DFT results

With ωB97M-V/SMD//B3LYP-D4 with 12 explicit outer waters, we obtain for [In(S₂O₃)(H₂O)₅]+ in aqueous media (octahedral, singlet, ligand bound by 1 S; ligand, in any protonation state: thiosulfate) (remark: a structure keeps a stray imaginary mode) a summed IAO partial charge of the outer waters of 0.45 e.

Calculations on [MoF₄(OH)₂]2− in water (octahedral structure, 2S + 1 = 3) with ωB97M-V/SMD//B3LYP-D4 with 12 explicit outer waters yield a summed IAO partial charge of the outer waters of -0.38 e.

Calculations on [Ce(H₂PO₄)(H₂O)₈]³⁺ in aqueous solution (tricapped trigonal prismatic, singlet, ligand bound by 1 phosphoryl O, protonated at phosphoryl O ×2; ligand, in any protonation state: phosphate) with ωB97M-V/SMD//B3LYP-D4 with 12 explicit outer waters yield a summed IAO partial charge of the outer waters of 0.90 e.

Calculations on SbF₃(OH)⁻ (aq) (sawhorse geometry, spin singlet) with ωB97M-V/SMD//B3LYP-D4 with 12 explicit outer waters yield a summed IAO partial charge of the outer waters of -0.26 e.

With ωB97M-V/SMD//B3LYP-D4 with 12 explicit outer waters, we obtain for [Ta(C₆H₄O₂)₂(OH)(H₂O)₂] dissolved in water (pentagonal bipyramidal, singlet, ligand bound by 4 phenolic O; ligand, in any protonation state: catecholate) a summed IAO partial charge of the outer waters of 0.24 e.

With ωB97M-V/SMD//B3LYP-D4 with 12 explicit outer waters, we obtain for aqueous [Ce(C3H3O4)(OH)(H2O)6]²⁺ (square antiprismatic, singlet, ligand bound by 1 carboxyl O, protonated at carboxyl O; ligand, in any protonation state: malonate) a summed IAO partial charge of the outer waters of 0.72 e.

With ωB97M-V/SMD//B3LYP-D4 with 12 explicit outer waters, we obtain for aqueous [Ru(HO2)2(OH)(H2O)3] (octahedral, doublet, ligand bound by 2 O, protonated at O ×2; ligand, in any protonation state: peroxide) a summed IAO partial charge of the outer waters of 0.01 e.

Calculations on [SnCl₂(H₂O)₂] dissolved in water (sawhorse geometry, spin singlet) with ωB97M-V/SMD//B3LYP-D4 with 12 explicit outer waters yield a summed IAO partial charge of the outer waters of 0.06 e.

With ωB97M-V/SMD//B3LYP-D4 with 12 explicit outer waters, we obtain for [Hf(HO₂)(OH)₃(H₂O)₂] dissolved in water (pentagonal bipyramidal, singlet, ligand bound by 1 O and 1 OH, protonated at coordinated O; ligand, in any protonation state: peroxide) a summed IAO partial charge of the outer waters of 0.06 e.

With ωB97M-V/SMD//B3LYP-D4 with 12 explicit outer waters, we obtain for aqueous [Hf(C6H4O2)(OH)2(H2O)2] (octahedral, singlet, ligand bound by 2 phenolic O; ligand, in any protonation state: catecholate) a summed IAO partial charge of the outer waters of -0.04 e.

Calculations on the aqueous species Ru(C₂H₄NO₂)(H₂O)₄²⁺ (octahedral, doublet, ligand bound by 1 amine N and 1 carboxyl O; ligand, in any protonation state: glycinate) with ωB97M-V/SMD//B3LYP-D4 with 12 explicit outer waters yield a summed IAO partial charge of the outer waters of 0.61 e.

Calculations on PbF₃⁻ (aq) (trig. pyramidal, 2S + 1 = 1) with ωB97M-V/SMD//B3LYP-D4 with 12 explicit outer waters yield a summed IAO partial charge of the outer waters of -0.40 e.